alpha-cesium perrhenate(001) (space group I4_1/amd, tetragonal), 11.0 Å thick layer
functional: HSE06@PBE
electron affinity: 2.7 eV